Computed values

cubic perovskite ZrBaO3
functional: r²SCAN for the defects, against the other code's G0W0 band edges
p-type doping limit above G0W0's valence-band top: 1.17 eV
n-type doping limit below G0W0's conduction-band bottom: -0.50 eV

cristobalite-type BAsO4 (I-4)
functional: r²SCAN for the defects, against the other code's G0W0 band edges
p-type doping limit above G0W0's valence-band top: 2.61 eV
n-type doping limit below G0W0's conduction-band bottom: 1.84 eV

wolframite-type WMgO4
functional: r²SCAN for the defects, against the other code's G0W0 band edges
p-type doping limit above G0W0's valence-band top: 1.85 eV
n-type doping limit below G0W0's conduction-band bottom: 0.16 eV

Bi2ErO4Cl (No. 123)
functional: r²SCAN for the defects, against the other code's G0W0 band edges
p-type doping limit above G0W0's valence-band top: 1.45 eV
n-type doping limit below G0W0's conduction-band bottom: -0.77 eV

thiogallate-type Al2CdSe4
functional: r²SCAN for the defects, against the other code's G0W0 band edges
p-type doping limit above G0W0's valence-band top: 1.53 eV
n-type doping limit below G0W0's conduction-band bottom: -0.11 eV

Nb2CaO6 (No. 60)
functional: r²SCAN for the defects, against the other code's G0W0 band edges
p-type doping limit above G0W0's valence-band top: 2.09 eV

ZnSrO2 (No. 62)
functional: r²SCAN for the defects, against the other code's G0W0 band edges
p-type doping limit above G0W0's valence-band top: 0.85 eV
n-type doping limit below G0W0's conduction-band bottom: 0.20 eV

Ba2Sb2O7 (No. 74)
functional: r²SCAN for the defects, against the other code's G0W0 band edges
p-type doping limit above G0W0's valence-band top: 1.39 eV
n-type doping limit below G0W0's conduction-band bottom: -0.61 eV